Relaxed structures from a DFT study of these cases:
- interstitial N in Al3Nb (I4/mmm)
- interstitial N next to a vacancy of Al in Al3Nb (I4/mmm)
- interstitial N next to a vacancy of Nb in Al3Nb (I4/mmm)

They can include metastable forms and reference structures, such as a clean host or a free molecule. Learned potentials proposed many of the starting structures, and made any amorphous part.

A periodic cell (Al192NNb64), relaxed in r2SCAN:
257
Lattice="0 0 -17.1583 0 -15.3384 8.5792 -15.3384 0 8.5792" pbc="T T T"
Nb 0 0 -17.026
Al 0 -1.915 -14.984
Al -1.915 0 -14.984
Al -3.837 -3.837 -12.862
Al 0 -3.835 -12.861
Nb -1.924 -1.924 -12.85
Al -3.835 0 -12.861
Al 0 0 -12.855
Al 0 -9.6 -10.735
Al -1.916 -7.673 -10.725
Al -3.835 -5.754 -10.723
Al 0 -5.754 -10.723
Al -5.754 -3.835 -10.723
Al -1.919 -3.835 -10.721
Al -7.673 -1.916 -10.725
Al -3.835 -1.919 -10.721
Al 0 -1.919 -10.718
Al -9.6 0 -10.735
Al -5.754 0 -10.723
Al -1.919 0 -10.718
Nb 0 -11.515 -8.587
Al -1.917 -9.591 -8.581
Nb -3.835 -7.671 -8.58
Nb 0 -7.677 -8.583
Al -5.753 -5.753 -8.579
Al -1.918 -5.756 -8.582
Nb -7.671 -3.835 -8.58
Nb -3.838 -3.838 -8.58
Nb 0 -3.84 -8.583
Al -9.591 -1.917 -8.581
Al -5.756 -1.918 -8.582
Al -1.918 -1.918 -8.575
Nb -11.515 0 -8.587
Nb -7.677 0 -8.583
Nb -3.84 0 -8.583
Nb 0 0 -8.577
Al -1.927 -13.411 -8.524
Al -13.411 -1.927 -8.524
Al -3.839 -13.42 -6.423
Al 0 -13.423 -6.405
Al -5.752 -11.503 -6.433
Al -1.918 -11.5 -6.423
Al -7.669 -9.586 -6.435
Al -3.835 -9.586 -6.433
Al 0 -9.59 -6.435
Al -9.586 -7.669 -6.435
Al -5.753 -7.67 -6.435
Al -1.918 -7.671 -6.435
Al -11.503 -5.752 -6.433
Al -7.67 -5.753 -6.435
Al -3.836 -5.755 -6.437
Al 0 -5.758 -6.441
Al -13.42 -3.839 -6.423
Al -9.586 -3.835 -6.433
Al -5.755 -3.836 -6.437
Al -1.918 -3.84 -6.442
Al -11.5 -1.918 -6.423
Al -7.671 -1.918 -6.435
Al -3.84 -1.918 -6.442
Al 0 -1.911 -6.433
Al -13.423 0 -6.405
Al -9.59 0 -6.435
Al -5.758 0 -6.441
Al -1.911 0 -6.433
Nb -5.752 -13.421 -4.29
Nb -1.924 -13.414 -4.271
Al -7.669 -11.503 -4.291
Al -3.837 -11.501 -4.282
Al 0 -11.504 -4.282
Nb -9.584 -9.584 -4.291
Nb -5.753 -9.586 -4.289
Nb -1.917 -9.586 -4.29
Al -11.503 -7.669 -4.291
Al -7.669 -7.669 -4.29
Al -3.835 -7.67 -4.291
Al 0 -7.669 -4.291
Nb -13.421 -5.752 -4.29
Nb -9.586 -5.753 -4.289
Nb -5.754 -5.754 -4.291
Nb -1.919 -5.755 -4.293
Al -11.501 -3.837 -4.282
Al -7.67 -3.835 -4.291
Al -3.84 -3.84 -4.299
Al 0 -3.839 -4.326
Nb -13.414 -1.924 -4.271
Nb -9.586 -1.917 -4.29
Nb -5.755 -1.919 -4.293
Nb -1.937 -1.937 -4.311
Al -11.504 0 -4.282
Al -7.669 0 -4.291
Al -3.839 0 -4.326
Al 0 0 -4.157
Al 0 -5.739 -2.155
Al 0 -1.959 -2.185
Al -5.739 0 -2.155
Al -1.959 0 -2.185
Al -11.508 -13.411 -2.146
Al -7.673 -13.423 -2.146
Al -3.835 -13.419 -2.141
Al 0 -13.419 -2.139
Al -13.411 -11.508 -2.146
Al -9.585 -11.503 -2.147
Al -5.754 -11.503 -2.143
Al -1.919 -11.503 -2.141
Al -11.503 -9.585 -2.147
Al -7.669 -9.586 -2.145
Al -3.835 -9.584 -2.143
Al 0 -9.584 -2.144
Al -13.423 -7.673 -2.146
Al -9.586 -7.669 -2.145
Al -5.752 -7.669 -2.145
Al -1.916 -7.665 -2.146
Al -11.503 -5.754 -2.143
Al -7.669 -5.752 -2.145
Al -3.836 -5.754 -2.147
Al -13.419 -3.835 -2.141
Al -9.584 -3.835 -2.143
Al -5.754 -3.836 -2.147
Al -1.928 -3.831 -2.146
Al -11.503 -1.919 -2.141
Al -7.665 -1.916 -2.146
Al -3.831 -1.928 -2.146
Al -13.419 0 -2.139
Al -9.584 0 -2.144
N 0 0 -2.035
Al -9.591 -13.421 -0.002
Al -5.756 -13.421 -0.003
Al -1.918 -13.42 0.004
Nb -11.501 -11.501 0.001
Nb -7.671 -11.504 -0.001
Nb -3.838 -11.501 -0.001
Nb 0 -11.499 -0.004
Al -13.421 -9.591 -0.002
Al -9.586 -9.586 -0.001
Al -5.753 -9.585 0
Al -1.918 -9.583 -0.003
Nb -11.504 -7.671 -0.001
Nb -7.669 -7.669 0
Nb -3.835 -7.667 -0.001
Nb 0 -7.661 -0.004
Al -13.421 -5.756 -0.003
Al -9.585 -5.753 0
Al -5.752 -5.752 -0.001
Al -1.917 -5.747 -0.002
Nb -11.501 -3.838 -0.001
Nb -7.667 -3.835 -0.001
Nb -3.838 -3.838 0.001
Nb 0 -3.823 -0.007
Al -13.42 -1.918 0.004
Al -9.583 -1.918 -0.003
Al -5.747 -1.917 -0.002
Nb -11.499 0 -0.004
Nb -7.661 0 -0.004
Nb -3.823 0 -0.007
Al -13.411 -13.411 0.055
Al -1.927 -1.927 0.055
Al -7.671 -13.42 2.144
Al -3.84 -13.421 2.137
Al 0 -13.428 2.146
Al -9.586 -11.503 2.146
Al -5.755 -11.503 2.142
Al -1.918 -11.499 2.137
Al -11.503 -9.586 2.146
Al -7.67 -9.586 2.144
Al -3.836 -9.584 2.142
Al 0 -9.581 2.138
Al -13.42 -7.671 2.144
Al -9.586 -7.67 2.144
Al -5.753 -7.669 2.144
Al -1.918 -7.667 2.144
Al -11.503 -5.755 2.142
Al -7.669 -5.753 2.144
Al -3.835 -5.752 2.146
Al 0 -5.748 2.144
Al -13.421 -3.84 2.137
Al -9.584 -3.836 2.142
Al -5.752 -3.835 2.146
Al -11.499 -1.918 2.137
Al -7.667 -1.918 2.144
Al -13.428 0 2.146
Al -9.581 0 2.138
Al -5.748 0 2.144
Al -11.5 -13.42 2.156
Al -13.42 -11.5 2.156
Al -1.918 -3.839 2.156
Al -3.839 -1.918 2.156
Nb -13.414 -13.414 4.308
Nb -9.586 -13.421 4.289
Nb -5.755 -13.42 4.286
Nb -1.937 -13.401 4.268
Al -11.501 -11.501 4.297
Al -7.67 -11.503 4.288
Al -3.84 -11.498 4.28
Al 0 -11.5 4.253
Nb -13.421 -9.586 4.289
Nb -9.586 -9.586 4.29
Nb -5.754 -9.584 4.288
Nb -1.919 -9.583 4.286
Al -11.503 -7.67 4.288
Al -7.669 -7.669 4.289
Al -3.835 -7.669 4.288
Al 0 -7.669 4.288
Nb -13.42 -5.755 4.286
Nb -9.584 -5.754 4.288
Nb -5.753 -5.753 4.29
Nb -1.917 -5.752 4.289
Al -11.498 -3.84 4.28
Al -7.669 -3.835 4.288
Nb -13.401 -1.937 4.268
Nb -9.583 -1.919 4.286
Nb -5.752 -1.917 4.289
Al -11.5 0 4.253
Al -7.669 0 4.288
Al -11.503 -13.419 6.438
Al -7.665 -13.423 6.433
Al -3.831 -13.411 6.433
Al 0 -13.38 6.394
Al -13.419 -11.503 6.438
Al -9.584 -11.503 6.436
Al -5.754 -11.503 6.432
Al -1.928 -11.508 6.433
Al -11.503 -9.584 6.436
Al -7.669 -9.586 6.434
Al -3.836 -9.585 6.432
Al -13.423 -7.665 6.433
Al -9.586 -7.669 6.434
Al -5.752 -7.669 6.434
Al -11.503 -5.754 6.432
Al -7.669 -5.752 6.434
Al -13.411 -3.831 6.433
Al -9.585 -3.836 6.432
Al -11.508 -1.928 6.433
Al -13.38 0 6.394
Al -13.42 -13.42 8.583
Al -9.583 -13.421 8.576
Al -5.747 -13.421 8.577
Nb -11.501 -11.501 8.579
Nb -7.667 -11.504 8.578
Nb -3.838 -11.501 8.581
Al -13.421 -9.583 8.576
Al -9.585 -9.585 8.579
Al -5.752 -9.586 8.578
Nb -11.504 -7.667 8.578
Nb -7.669 -7.669 8.579
Al -9.586 -5.752 8.578
Al -13.421 -5.747 8.577
Nb -11.501 -3.838 8.581
Al -11.499 -13.421 10.716
Al -7.667 -13.42 10.723
Al -13.421 -11.499 10.716
Al -9.584 -11.503 10.722
Al -11.503 -9.584 10.722
Al -13.42 -7.667 10.723
Nb -13.401 -13.401 12.847
Nb -9.583 -13.42 12.865
Al -11.498 -11.498 12.859
Nb -13.42 -9.583 12.865

A periodic cell (Al191NNb64), relaxed in r2SCAN:
256
Lattice="0 0 -17.1583 0 -15.3384 8.5792 -15.3384 0 8.5792" pbc="T T T"
Al -0.002 -7.672 -12.86
Al -3.834 -3.831 -12.868
Al -0.001 -3.831 -12.868
Nb -1.917 -1.899 -12.907
Al -0.007 -9.594 -10.714
Al -1.917 -7.674 -10.719
Al -3.832 -5.751 -10.723
Al -0.003 -5.751 -10.723
Al -5.75 -3.833 -10.724
Al -1.917 -3.83 -10.728
Al -7.669 -1.918 -10.723
Al -3.833 -1.912 -10.73
Al -0.001 -1.912 -10.73
Al -1.917 -9.627 -8.579
Nb -7.669 -7.666 -8.579
Nb -3.83 -7.664 -8.579
Nb -0.005 -7.664 -8.579
Al -5.747 -5.752 -8.579
Al -1.917 -5.752 -8.579
Nb -7.665 -3.835 -8.579
Nb -3.831 -3.827 -8.579
Nb -0.003 -3.827 -8.579
Al -13.377 -1.951 -8.579
Al -9.58 -1.92 -8.579
Al -5.749 -1.914 -8.579
Al -1.917 -1.913 -8.579
Nb -15.254 -0.03 -8.579
Nb -7.668 0.001 -8.579
Al -1.917 -15.269 -6.466
Al -3.879 -13.398 -6.467
Al -1.917 -11.55 -6.524
Al -5.768 -11.487 -6.441
Al -7.675 -9.579 -6.434
Al -3.828 -9.594 -6.444
Al -0.007 -9.594 -6.444
Al -9.587 -7.668 -6.434
Al -5.746 -7.671 -6.436
Al -1.917 -7.674 -6.439
Al -11.5 -5.758 -6.433
Al -7.665 -5.755 -6.435
Al -3.832 -5.751 -6.435
Al -0.003 -5.751 -6.435
Al -13.41 -3.846 -6.433
Al -9.582 -3.841 -6.434
Al -5.75 -3.833 -6.434
Al -1.917 -3.83 -6.431
Al -15.305 -1.925 -6.43
Al -11.491 -1.926 -6.431
Al -7.669 -1.918 -6.436
Al -3.833 -1.912 -6.428
Al -0.001 -1.912 -6.428
Al -3.85 -15.33 -4.301
Nb -9.586 -13.418 -4.29
Nb -5.76 -13.419 -4.289
Nb -1.917 -13.434 -4.337
Al -11.502 -11.498 -4.289
Al -7.671 -11.498 -4.29
Al -3.831 -11.507 -4.321
Al -0.003 -11.507 -4.321
Nb -9.586 -9.582 -4.29
Nb -5.753 -9.585 -4.288
Nb -1.917 -9.59 -4.293
Al -11.505 -7.668 -4.289
Al -7.668 -7.668 -4.291
Al -3.833 -7.672 -4.298
Al -0.002 -7.672 -4.298
Nb -13.423 -5.75 -4.29
Nb -9.586 -5.754 -4.29
Nb -5.75 -5.75 -4.29
Nb -1.917 -5.748 -4.287
Al -11.502 -3.838 -4.285
Al -7.671 -3.838 -4.294
Al -3.834 -3.831 -4.291
Al -0.001 -3.831 -4.291
Nb -13.417 -1.918 -4.291
Nb -9.586 -1.921 -4.29
Nb -5.756 -1.918 -4.288
Nb -1.917 -1.899 -4.252
Al -11.498 0.001 -4.285
Al -7.675 0.001 -4.294
Al -1.917 -15.333 -2.158
Al -3.835 -13.418 -2.154
Al 0 -13.418 -2.154
Al -1.917 -11.505 -2.158
Al -3.831 -9.59 -2.151
Al -0.003 -9.59 -2.151
Al -9.586 -15.336 -2.144
Al -5.753 -15.335 -2.146
Al -11.493 -13.411 -2.145
Al -7.669 -13.417 -2.144
Al -13.405 -11.487 -2.138
Al -9.582 -11.497 -2.145
Al -5.749 -11.502 -2.149
Al -11.498 -9.579 -2.145
Al -7.666 -9.584 -2.145
Al -13.426 -7.671 -2.144
Al -9.586 -7.668 -2.146
Al -5.749 -7.672 -2.147
Al -1.917 -7.672 -2.148
Al -11.508 -5.755 -2.144
Al -7.673 -5.758 -2.146
Al -3.837 -5.756 -2.146
Al -13.423 -3.833 -2.145
Al -9.591 -3.841 -2.145
Al -5.763 -3.846 -2.146
Al -1.917 -3.843 -2.144
Al -11.504 -1.918 -2.144
Al -7.682 -1.926 -2.148
Al -3.868 -1.925 -2.15
Nb -11.499 -15.335 0
Nb -3.83 -15.336 0
Nb -0.005 -15.336 0
Al -13.411 -13.388 0
Al -9.581 -13.415 0
Al -5.749 -13.419 0
Al -1.917 -13.419 0
Nb -15.291 -11.472 0
Nb -11.485 -11.495 0
Nb -7.664 -11.502 0
Nb -3.831 -11.508 0
Nb -0.004 -11.508 0
Al -13.419 -9.582 0
Al -9.582 -9.581 0
Al -5.747 -9.588 0
Al -1.917 -9.587 0
Nb -11.504 -7.666 0
Nb -7.669 -7.67 0
Nb -3.834 -7.669 0
Nb -0.001 -7.669 0
Al -13.426 -5.752 0
Al -9.593 -5.757 0
Al -5.757 -5.762 0
Al -1.917 -5.752 0
Nb -11.508 -3.835 0
Nb -7.682 -3.848 0
Nb -3.848 -3.843 0
Al -5.796 -1.951 0
Al -1.917 -1.992 0
Al -13.424 -1.914 0
Al -9.592 -1.92 0
Nb -11.505 0.001 0
Nb -3.919 -0.03 0
N -1.917 -0.011 0
Al -9.586 -15.336 2.144
Al -5.753 -15.335 2.146
Al -15.294 -13.398 2.112
Al -11.493 -13.411 2.145
Al -7.669 -13.417 2.144
Al -13.405 -11.487 2.138
Al -9.582 -11.497 2.145
Al -5.749 -11.502 2.149
Al -11.498 -9.579 2.145
Al -7.666 -9.584 2.145
Al -13.426 -7.671 2.144
Al -9.586 -7.668 2.146
Al -5.749 -7.672 2.147
Al -1.917 -7.672 2.148
Al -11.508 -5.755 2.144
Al -7.673 -5.758 2.146
Al -3.837 -5.756 2.146
Al -13.423 -3.833 2.145
Al -9.591 -3.841 2.145
Al -5.763 -3.846 2.146
Al -1.917 -3.843 2.144
Al -11.504 -1.918 2.144
Al -7.682 -1.926 2.148
Al -3.868 -1.925 2.15
Al -13.385 -15.337 2.155
Al -1.917 -15.333 2.158
Al -3.835 -13.418 2.154
Al 0 -13.418 2.154
Al -1.917 -11.505 2.158
Al -3.831 -9.59 2.151
Al -0.003 -9.59 2.151
Al -15.323 -15.33 4.278
Al -3.85 -15.33 4.301
Nb -13.413 -13.419 4.29
Nb -9.586 -13.418 4.29
Nb -5.76 -13.419 4.289
Nb -1.917 -13.434 4.337
Al -11.502 -11.498 4.289
Al -7.671 -11.498 4.29
Al -3.831 -11.507 4.321
Al -0.003 -11.507 4.321
Nb -13.42 -9.585 4.291
Nb -9.586 -9.582 4.29
Nb -5.753 -9.585 4.288
Nb -1.917 -9.59 4.293
Al -11.505 -7.668 4.289
Al -7.668 -7.668 4.291
Al -3.833 -7.672 4.298
Nb -13.423 -5.75 4.29
Nb -9.586 -5.754 4.29
Nb -5.75 -5.75 4.29
Nb -1.917 -5.748 4.287
Al -11.502 -3.838 4.285
Al -7.671 -3.838 4.294
Nb -13.417 -1.918 4.291
Nb -9.586 -1.921 4.29
Nb -5.756 -1.918 4.288
Al -11.498 0.001 4.285
Al -7.675 0.001 4.294
Al -13.42 -15.335 6.433
Al -9.587 -15.336 6.435
Al -5.788 -15.337 6.425
Al -11.504 -13.417 6.435
Al -7.68 -13.411 6.434
Al -13.424 -11.502 6.43
Al -9.591 -11.497 6.435
Al -5.768 -11.487 6.441
Al -11.507 -9.584 6.434
Al -7.675 -9.579 6.434
Al -3.828 -9.594 6.444
Al -13.424 -7.672 6.433
Al -9.587 -7.668 6.434
Al -5.746 -7.671 6.436
Al -15.336 -5.756 6.433
Al -11.5 -5.758 6.433
Al -7.665 -5.755 6.435
Al -13.41 -3.846 6.433
Al -9.582 -3.841 6.434
Al -15.305 -1.925 6.43
Al -11.491 -1.926 6.431
Al -1.917 -15.269 6.466
Al -3.879 -13.398 6.467
Al -1.917 -11.55 6.524
Nb -7.674 -15.335 8.579
Al -13.424 -13.419 8.579
Al -9.592 -13.415 8.579
Al -5.762 -13.388 8.579
Nb -11.509 -11.502 8.579
Nb -7.688 -11.495 8.579
Nb -3.882 -11.472 8.579
Al -13.426 -9.588 8.579
Al -9.591 -9.581 8.579
Al -5.753 -9.582 8.579
Nb -11.504 -7.67 8.579
Al -13.416 -5.762 8.579
Al -9.58 -5.757 8.579
Nb -15.325 -3.843 8.579
Nb -11.49 -3.848 8.579
Al -13.42 -15.335 10.725
Al -9.587 -15.336 10.723
Al -5.788 -15.337 10.734
Al -11.504 -13.417 10.723
Al -7.68 -13.411 10.725
Al -13.424 -11.502 10.728
Al -9.591 -11.497 10.724
Al -11.507 -9.584 10.724
Al -13.424 -7.672 10.726
Al -15.336 -5.756 10.725
Al -15.323 -15.33 12.88
Nb -13.413 -13.419 12.869
Nb -13.42 -9.585 12.868
Al -13.385 -15.337 15.004
Al -15.294 -13.398 15.046

A periodic cell (Al191NNb64), relaxed in r2SCAN:
256
Lattice="0 0 -17.1583 0 -15.3384 8.5792 -15.3384 0 8.5792" pbc="T T T"
Al 0 -1.914 -15.017
Al 0 -3.836 -12.872
Nb -1.916 -1.918 -12.864
Al -3.831 0 -12.877
Al 0 0.001 -12.878
Al 0 -9.603 -10.703
Al -1.915 -7.675 -10.724
Al -3.83 -5.754 -10.723
Al 0 -5.754 -10.722
Al -5.748 -3.838 -10.724
Al -1.915 -3.833 -10.722
Al -7.666 -1.924 -10.724
Al -3.834 -1.919 -10.724
Al 0 -1.915 -10.721
Al -9.572 -0.006 -10.72
Al -5.752 -0.003 -10.726
Al -1.919 0.001 -10.723
Nb 0 -11.474 -8.569
Al -5.748 -9.584 -8.58
Al -1.921 -9.587 -8.576
Nb -7.667 -7.665 -8.579
Nb -3.832 -7.667 -8.578
Nb 0 -7.666 -8.578
Al -5.75 -5.752 -8.579
Al -1.915 -5.749 -8.577
Nb -7.671 -3.839 -8.579
Nb -3.834 -3.834 -8.578
Nb 0 -3.828 -8.577
Al -13.417 -1.917 -8.576
Al -9.591 -1.919 -8.58
Al -5.758 -1.923 -8.584
Al -1.918 -1.912 -8.573
Nb -7.672 -0.004 -8.58
Nb -3.848 -0.006 -8.586
Al 0 -13.421 -6.462
Al -1.909 -15.334 -6.446
Al -3.824 -13.421 -6.444
Al -5.746 -11.505 -6.435
Al -1.909 -11.508 -6.446
Al -7.661 -9.58 -6.435
Al -3.831 -9.587 -6.434
Al 0 -9.59 -6.438
Al -9.582 -7.665 -6.433
Al -5.745 -7.665 -6.434
Al -1.915 -7.668 -6.433
Al -11.51 -5.757 -6.432
Al -7.669 -5.752 -6.435
Al -3.829 -5.746 -6.432
Al 0 -5.745 -6.432
Al -13.424 -3.836 -6.433
Al -9.593 -3.838 -6.434
Al -5.756 -3.839 -6.433
Al -1.911 -3.822 -6.431
Al -11.507 -1.917 -6.434
Al -7.677 -1.924 -6.435
Al -3.848 -1.926 -6.433
Al 0 -1.883 -6.409
Al -9.592 0.001 -6.435
Al -5.77 -0.009 -6.438
Al -1.968 -0.009 -6.441
Nb -9.56 -13.421 -4.292
Nb -5.749 -13.421 -4.289
Nb -1.915 -13.421 -4.285
Al -11.458 -11.476 -4.28
Al -7.659 -11.498 -4.291
Al -3.831 -11.504 -4.298
Al 0 -11.505 -4.299
Nb -9.571 -9.574 -4.29
Nb -5.747 -9.582 -4.29
Nb -1.916 -9.586 -4.284
Al -11.507 -7.674 -4.284
Al -7.663 -7.663 -4.289
Al -3.83 -7.666 -4.289
Al 0 -7.667 -4.293
Nb -13.425 -5.758 -4.288
Nb -9.589 -5.754 -4.289
Nb -5.749 -5.75 -4.289
Nb -1.914 -5.746 -4.288
Al -11.508 -3.838 -4.289
Al -7.675 -3.841 -4.289
Al -3.832 -3.83 -4.284
Al 0 -3.816 -4.283
Nb -13.422 -1.918 -4.284
Nb -9.591 -1.922 -4.29
Nb -5.768 -1.93 -4.29
Nb -1.915 -1.901 -4.291
Al -11.508 0 -4.298
Al -7.679 -0.006 -4.291
Al -3.88 -0.028 -4.28
Al -11.482 -13.421 -2.148
Al -7.666 -13.421 -2.148
Al -3.839 -13.421 -2.15
Al 0 -13.421 -2.142
Al -13.42 -11.555 -2.124
Al -9.572 -11.497 -2.141
Al -5.752 -11.501 -2.147
Al -1.919 -11.504 -2.144
Al -11.515 -9.6 -2.143
Al -7.666 -9.579 -2.145
Al -3.834 -9.585 -2.145
Al 0 -9.589 -2.142
Al -13.423 -7.675 -2.144
Al -9.59 -7.671 -2.144
Al -5.748 -7.665 -2.145
Al -1.915 -7.671 -2.143
Al -11.508 -5.754 -2.144
Al -7.669 -5.752 -2.143
Al -3.83 -5.75 -2.144
Al 0 -5.75 -2.143
Al -13.423 -3.833 -2.143
Al -9.59 -3.838 -2.145
Al -5.748 -3.833 -2.144
Al -1.915 -3.829 -2.144
Al -11.504 -1.919 -2.145
Al -7.672 -1.924 -2.145
Al -3.823 -1.904 -2.143
Al 0 -1.9 -2.124
Al -13.419 0.001 -2.144
Al -9.586 -0.003 -2.147
Al -5.766 -0.006 -2.141
Al -13.46 -13.421 -0.082
Nb -11.5 -15.336 0.004
Nb 0 -15.322 0.03
Al -9.586 -13.421 -0.003
Al -5.761 -13.421 -0.005
Al -1.943 -13.421 -0.007
Nb -11.5 -11.506 0.004
Nb -7.672 -11.499 -0.001
Nb -3.848 -11.498 -0.007
Nb 0 -11.52 0.03
Al -13.417 -9.587 0.003
Al -9.591 -9.584 0
Al -5.758 -9.581 -0.004
Al -1.918 -9.592 0.006
Nb -11.506 -7.667 0.001
Nb -7.671 -7.665 0
Nb -3.834 -7.67 0.001
Nb 0 -7.675 0.002
Al -9.589 -5.752 0
Al -5.75 -5.752 0
Al -1.915 -5.755 0.002
Al -13.423 -5.749 0.002
Nb -11.505 -3.834 0.001
Nb -7.667 -3.839 0
Nb -3.832 -3.837 0.001
Nb 0 -3.838 0.001
Al -13.421 -1.912 0.006
Al -9.581 -1.923 -0.004
Al -5.748 -1.919 0
Al -1.921 -1.917 0.003
Nb -11.49 -0.006 -0.007
Nb -7.666 -0.004 -0.001
Nb 0 -0.029 0.01
Al -13.43 -15.334 2.134
Al -11.514 -13.421 2.136
Al -7.676 -13.421 2.144
Al -3.876 -13.421 2.13
Al 0 -13.421 2.106
Al -13.43 -11.508 2.134
Al -9.592 -11.505 2.144
Al -5.77 -11.495 2.141
Al -1.968 -11.494 2.139
Al -11.507 -9.587 2.145
Al -7.677 -9.58 2.144
Al -3.848 -9.578 2.146
Al -13.424 -7.668 2.147
Al -9.593 -7.665 2.145
Al -5.756 -7.665 2.146
Al -1.911 -7.682 2.148
Al -7.669 -5.752 2.144
Al -3.829 -5.757 2.147
Al 0 -5.759 2.147
Al -11.51 -5.746 2.147
Al -13.427 -3.822 2.148
Al -9.582 -3.839 2.146
Al -5.745 -3.838 2.145
Al -1.915 -3.836 2.147
Al -11.49 -1.926 2.146
Al -7.661 -1.924 2.144
Al -3.831 -1.917 2.145
Al -13.371 -0.009 2.139
Al -9.569 -0.009 2.141
Al -5.746 0.001 2.144
Al 0 -9.62 2.17
Nb -2.065 -13.421 4.237
N 0 -13.421 4.16
Nb -13.424 -13.421 4.294
Nb -9.589 -13.421 4.29
Nb -5.778 -13.421 4.287
Al -11.508 -11.504 4.281
Al -7.679 -11.498 4.288
Al -3.88 -11.476 4.299
Nb -13.422 -9.586 4.295
Nb -9.591 -9.582 4.289
Nb -5.768 -9.574 4.289
Nb -1.915 -9.603 4.289
Al -11.508 -7.666 4.29
Al -7.675 -7.663 4.291
Al -3.832 -7.674 4.295
Al 0 -7.688 4.296
Nb -5.749 -5.754 4.291
Nb -1.914 -5.758 4.291
Nb -13.425 -5.746 4.291
Nb -9.589 -5.75 4.291
Al -11.507 -3.83 4.295
Al -7.663 -3.841 4.291
Al -3.83 -3.838 4.29
Nb -13.423 -1.901 4.289
Nb -9.571 -1.93 4.289
Nb -5.747 -1.922 4.289
Al -11.458 -0.028 4.299
Al -7.659 -0.006 4.288
Al 0 -15.304 4.504
Al 0 -11.538 4.504
Al -11.5 -13.421 6.429
Al -7.672 -13.421 6.431
Al -3.857 -13.421 6.431
Al -13.419 -11.504 6.435
Al -9.586 -11.501 6.432
Al -5.766 -11.497 6.438
Al -11.504 -9.585 6.434
Al -7.672 -9.579 6.434
Al -3.823 -9.6 6.436
Al -13.423 -7.671 6.436
Al -9.59 -7.665 6.434
Al -5.748 -7.671 6.435
Al -7.669 -5.752 6.436
Al -11.508 -5.75 6.435
Al -13.423 -3.829 6.435
Al -9.59 -3.833 6.435
Al -11.515 -1.904 6.436
Al -1.918 -15.287 6.455
Al -1.918 -11.555 6.455
Al -1.878 -13.421 8.497
Nb -3.838 -15.336 8.583
Al -13.396 -13.421 8.572
Al -9.577 -13.421 8.575
Al -5.752 -13.421 8.577
Nb -11.49 -11.498 8.572
Nb -7.666 -11.499 8.578
Nb -3.838 -11.506 8.583
Al -13.421 -9.592 8.585
Al -9.581 -9.581 8.575
Nb -11.505 -7.67 8.581
Al -13.423 -5.755 8.581
Al -9.589 -5.752 8.579
Nb -11.506 -3.837 8.58
Al -11.462 -13.421 10.709
Al -7.663 -13.421 10.724
Al -13.371 -11.494 10.718
Al -9.569 -11.495 10.72
Al -11.49 -9.578 10.725
Al -13.427 -7.682 10.727
Nb -13.273 -13.421 12.816
Nb -13.423 -9.603 12.868
Al -13.42 -15.287 15.034
